Calculated properties

The removal of one surface atom as SiCl4(g) on rearranged OH-bearing amorphous SiO$_{2}$ surface at an adsorbed HCl coverage of 5.5 nm⁻² (surface unit cell of 1.45 nm²) was studied in RPBE//r2SCAN+rVV10 (remark: not checked against measurements; a rebuilt layer, which a real surface needn't reach; an upper bound; one patch of a glass that a learned potential made), where its removal energy (at the easiest site found, with any ligands taken from the surface) equals 0.82 eV.

Within RPBE on rescaled PBEsol geometries, the B step (close-packed, with a triangular microfacet) on the (111) surface of CoSi$_{2}$ (CaF2-type, no reconstruction, vicinal (221) with 10.8 Å wide terraces ending in a complete Si-Co-Si trilayer, step one trilayer high, lowest-energy edge (PBEsol, mid-range μ), stoichiometric, minimum edge CN = 6 on Co) (remark: the same calculation in r2SCAN+rVV10 missed its lab check) is found to have a step formation energy per period of 517 meV and a step formation energy per length of 135.8 meV/Å.

An In atom (neighbours O at 2.09, 2.09, 2.14 and 2.30 Å; H at 1.84 Å; nearest metal Ga at 3.14 Å; 1.84 Å from the defect) at an O vacancy holding one H (charge -1; as H on metal; the missing O was bonded to 1 In, 2 Ga and 1 Zn; nearest metals Ga at 2.0 Å, Zn at 2.0 Å, Ga at 2.2 Å, In at 2.4 Å and Zn at 3.3 Å) in amorphous InGaZnO$_{4}$ was studied in r2SCAN ΔSCF (remark: not checked against measurements; a learned potential made the glass; it may ionize in a larger cell; metals trap two of the electrons, and in HSE06 such forms are almost never as stable as charge +1; without the cell's charged background, about 0.2 eV higher per unit of positive charge), where its core-level In 3d binding-energy shift (relative to its element's mean in the defect-free film) equals -0.44 eV.

Within r2SCAN on r2SCAN+rVV10 geometries, an O atom (in C8H13HfO; bonded to C and Hf, and to Hf of the surface) of the adsorbed product of the step O-H* + Hf(MeCp)2Me(OMe) → O-Hf(MeCp)Me(OMe)* + MeCpH on hydroxylated ($\bar{1}$11) face of monoclinic-phase HfO$_{2}$ bearing 2.3 terminal and 2.3 bridging OH groups per square nanometer (coverage = 0.76/nm2) (remark: the product may have lower forms) is found to have a Bader charge of O (ground state) of -1.24 e, a Bader charge of O (with the core hole, counting its charge) of -0.74 e and an adsorbate's gain of Bader electrons with the core hole (which overstates the charge transfer) of 0.22.

Within harmonic transition-state theory on RPBE//rev-vdW-DF2, the reaction Ru(C2H5)Cp(CO)2* → Ru(C2H5)(CO)2* + (Cp)* on Ru(10-15) (remark: an earlier saddle may be higher; only an estimate, as no saddle converged) is found to have a log10 of the forward rate constant in s⁻¹ (200 °C) of 11.0, a log10 of the forward rate constant in s⁻¹ (300 °C) of 11.5, a log10 of the forward rate constant in s⁻¹ (400 °C) of 11.8, a log10 of the backward rate constant in s⁻¹ (300 °C, per site at unit coverages) of -7.2 and a log10 of the reaction probability per collision from the gas (300 °C) of -1.5.

Within rev-vdW-DF2, cyclo[C(CH$_{2}$CH$_{3}$)(SiI$_{3}$)CHCHCHCH]* decomposition to adsorbed ethylcyclopentadienyl and SiI$_{3}$* over Ni/Si-terminated NiSi(111) (remark: this method missed its lab check; the saddle is mainly another motion than the bond's breaking; further bonds break past the saddle) is found to have an activation barrier from the adsorbed reactant of 0.76 eV and an energy of the transition state relative to the gas-phase reactant of -1.12 eV.

Within RPBE on r2SCAN geometries, lithium hopping between interstitial positions in WN (Pm$\bar{3}$m) (remark: not checked against measurements) is found to have a migration barrier (in all three dimensions) of 6.83 eV and a solution energy at the highest saddle (against bulk Li) of 5.28 eV.

Within ωB97M-V//ωB97X-D3(BJ), the gas-phase dissociative ionization e⁻ + AlF3(OMe2) → AlF2(OMe2)⁺ + F + 2 e⁻ (remark: not checked against measurements) is found to have a thermochemical threshold energy at 0 K of 13.08 eV.

the aqueous cleavage of the Zn-O bond of Zn(OH)(H2O)2-OSn(OH)3 (a cluster model of an oxide of In, Ga, Zn or Sn, such as IGZO or ITO) by oxalic acid (3 added explicit waters, c(etchant) = 1 mol/L, via initial addition of the new group to the metal) was studied in ωB97M-V/C-PCM//B3LYP-D4 (remark: this method missed its lab check; the vibrations don't confirm a saddle; the metal has fewer neighbors than in many solids, so may react far more easily than its film; the metal may hold too few waters; ωB97M-V's barriers on metals are below measured ones; forms with a further bridge, which can be much lower, were left out), where its Gibbs energy barrier at 25 °C (largest rise from the reactants or any minimum reached first) equals 50.1 kJ/mol and its log10 of the Eyring rate per bond in s⁻¹ (25 °C, 1 mol/L of etchant) equals 4.0.

wz-Al$_{0.75}$Sc$_{0.25}$N with Hf and compensating vacancies on 6.25% and 2.08% of the cation lattice sites, respectively ((0001)-oriented film at +1% biaxial strain, single Al$_{32}$Sc$_{12}$Hf$_{3}$N$_{48}$ special quasirandom structure) was studied in r2SCAN+rVV10, where its volume per cation site equals 23.03 Å³, its c/a ratio equals 1.472, its mean internal parameter u equals 0.4095 and its mean in-plane stress (positive if tensile) equals 3.0 GPa.

Ga$_{12}$PdLu$_{4}$ (Im$\bar{3}$m) (at the r2SCAN equilibrium geometry) was studied in HSE06 + Boltzmann transport with a constant mean free path (remark: the same calculation in r2SCAN missed its lab check), where its ordinary weak-field Hall coefficient at 295 K (negative if electron-like) equals 1.26 ×10⁻¹⁰ m³/C.

Within a collision-limit estimate on ωB97M-V//PBE0-D3(BJ), the gas-phase reaction [Ga(OH)]2 → 2 Ga(OH) (remark: not checked against measurements) is found to have a log10 of an upper bound on the high-pressure rate constant in s⁻¹ (200 °C) of 5.6, a log10 of an upper bound on the high-pressure rate constant in s⁻¹ (300 °C) of 7.7 and a log10 of an upper bound on the high-pressure rate constant in s⁻¹ (400 °C) of 9.2.